[r2SCAN on HSE06 geometries] wurtzite GaN (P63mc), Co on Ga's site, charge +1, spin 5/2, about C3v symmetry, nucleus: Ga with 4 N at 1.94 to 1.96 Å, 5.2 Å from the atom with the most spin (remark: the isotropic part lacks core polarization; in a test radical the isotropic part was over 25% off the all-electron value): ⁶⁹Ga isotropic hyperfine coupling = -1.81 MHz, axial hyperfine coupling constant b of ⁶⁹Ga (with A∥ = a + 2b) = 0.00 MHz